Simulation summary

Ca5F2N4Nb [Amm2], neutral calcium self-interstitial, 36-site supercell
functional: DFT-r2SCAN
maximum displacement of a host atom from its unrelaxed position: 1.473 Å

MnCl2Br2 [P-1], neutral H interstitial, 30-atom cell
functional: rVV10
maximum displacement of a host atom from its unrelaxed position: 0.305 Å

In2AlAs3 [P63mc], neutral In interstitial, 36-atom cell
functional: DFT-r2SCAN
maximum displacement of a host atom from its unrelaxed position: 0.276 Å

CSc4Se3 [Cmmm], neutral scandium vacancy (12-fold site), 32-site supercell
functional: DFT-r2SCAN
maximum displacement of a host atom from its unrelaxed position: 0.266 Å

Cu3Pd7 [C2/m], neutral hydrogen interstitial defect, 30-site supercell
functional: DFT-r2SCAN
maximum displacement of a host atom from its unrelaxed position: 0.030 Å

PdScZn4 [F-43m], neutral hydrogen interstitial defect, 24-site supercell
functional: DFT-r2SCAN
maximum displacement of a host atom from its unrelaxed position: 0.284 Å

AlPd3Zn2Zr3 [Amm2], neutral palladium self-interstitial, 27-site supercell
functional: DFT-r2SCAN
maximum displacement of a host atom from its unrelaxed position: 0.667 Å

AsCd2Sb3Sn2 [C2], neutral helium interstitial defect, 32-site supercell
functional: DFT-r2SCAN
maximum displacement of a host atom from its unrelaxed position: 0.082 Å

In5AlN3P3 [P3m1], neutral F interstitial, 36-atom cell
functional: DFT-r2SCAN
maximum displacement of a host atom from its unrelaxed position: 0.111 Å

O12VY6 [R-3], neutral copper interstitial defect, 38-site supercell
functional: DFT-PBEsol
maximum displacement of a host atom from its unrelaxed position: 0.285 Å

SrSbAsO6 [P312], neutral F interstitial, 27-atom cell
functional: DFT-HSE06
maximum displacement of a host atom from its unrelaxed position: 0.295 Å

RbTaP2O8 [C2/m], neutral Ta interstitial, 36-atom cell
functional: DFT-r2SCAN
maximum displacement of a host atom from its unrelaxed position: 1.979 Å

As2OS2 [P1], neutral arsenic self-interstitial, 30-site supercell
functional: r2SCAN+D3(BJ)
maximum displacement of a host atom from its unrelaxed position: 1.327 Å

Au4Bi2Ge [P21/m], neutral germanium self-interstitial, 28-site supercell
functional: DFT-PBEsol
maximum displacement of a host atom from its unrelaxed position: 0.659 Å

AuIrV6 [Pm-3], neutral boron interstitial defect, 32-site supercell
functional: DFT-r2SCAN
maximum displacement of a host atom from its unrelaxed position: 0.464 Å

BaGa [P63/mmc], neutral Ga interstitial, 24-atom cell
functional: DFT-r2SCAN
maximum displacement of a host atom from its unrelaxed position: 0.598 Å

Zr2Sn [Pnma], neutral Zr interstitial, 24-atom cell
functional: DFT-r2SCAN
maximum displacement of a host atom from its unrelaxed position: 0.603 Å

Nb2O8TiZn [P2], neutral oxygen vacancy (site 3 of 4), 24-site supercell
functional: DFT-r2SCAN
maximum displacement of a host atom from its unrelaxed position: 0.680 Å

Pb5SnS4Se2 [Pm], neutral Pb vacancy (site 1 of 5), 24-atom cell
functional: DFT-r2SCAN
remark: doubtful: the cells may differ in a second way, such as a distortion that only some of them made, so their differences needn't come from the stated change
maximum displacement of a host atom from its unrelaxed position: 0.562 Å

AgSn2 [I4/mmm], neutral carbon interstitial defect, 27-site supercell
functional: DFT-r2SCAN
maximum displacement of a host atom from its unrelaxed position: 0.283 Å

LaCu2F8 [I422], neutral Xe interstitial, 33-atom cell
functional: DFT-PBEsol
maximum displacement of a host atom from its unrelaxed position: 0.906 Å

FrCu3S2 [P-3m1], neutral S-on-Cu antisite, 36-atom cell
functional: DFT-r2SCAN
maximum displacement of a host atom from its unrelaxed position: 0.382 Å

Hf3O8V [C2/m], neutral hydrogen interstitial defect, 36-site supercell
functional: DFT-r2SCAN
maximum displacement of a host atom from its unrelaxed position: 0.257 Å

IrNb4Pd3Si4 [Pm], neutral carbon interstitial defect, 24-site supercell
functional: DFT-r2SCAN
maximum displacement of a host atom from its unrelaxed position: 0.157 Å